Simulation summary

[PET-MAD-S 1.6 (machine-learned potential)] Hf2CAs [P63/mmc, hexagonal], -2% biaxial strain in the (0001) plane: volume = 15 Å3/atom
[PET-OMat-S (machine-learned potential)] In5AlP5Sb [P3m1, trigonal], -1% uniaxial strain along [1-100]: volume = 27 Å3/atom
[PET-MAD-S 1.6 (machine-learned potential)] Pt4Pd5 [I4/mmm, tetragonal], at 2 GPa: volume = 15 Å3/atom
[PBEsol] Ca3Fe2O4Cl2 [I4/mmm, tetragonal]: volume = 14 Å3/atom
[r2SCAN+D3(BJ)] AsSeCl [P21/m, monoclinic]: volume = 25 Å3/atom
[HSE06+D3] AlSeCl [Pmmn, orthorhombic]: volume = 22 Å3/atom
[PET-OMat-S (machine-learned potential)] Ta5Mn4Co [P4/mmm, tetragonal]: volume = 14 Å3/atom
[PBEsol] Al4Se4TeS [Pmm2], +3% biaxial strain in the (100) plane: volume = 29 Å3/atom